DFT results

MoSi₂ (I4/mmm), Fe_Si | r2SCAN (remark: not checked against measurements) | defect formation energy relative to the lowest-energy Fe site at the Mo-rich limit where a native defect becomes spontaneous: 0.00 eV | defect formation energy relative to the lowest-energy Fe site at the Si-rich limit where a native defect becomes spontaneous: 5.39 eV | ΔE_f relative to the most stable Fe site (midpoint chemical potentials): 0.96 eV
Pd (single atom) / free-standing pristine 1L 1H-MoSe₂ | r2SCAN+rVV10 (remark: not checked against measurements) | penetration barrier through the sheet from the landing site: 3.34 eV